1. clean (110) facet of Mo, MoO2Cl2 adsorbed on a full inhibitor layer of iodoethane (bound by EtI → C2H5* + I*; 2.6 per nm²), 1.54 nm² periodic slab model: r2SCAN+rVV10 (remark: the inhibitors move aside, over an unknown barrier) shortest Mo(molecule)–Mo(surface) distance 2.67 Å, vertical position of the precursor's Mo atom relative to the topmost non-hydrogen atom of the unperturbed layer, positive above -0.5 Å, net Bader charge of the adsorbed molecule -1.92 e